Within PBEsol, AgCuO in Cmme is found to have a formation energy per atom of -0.27 eV/atom.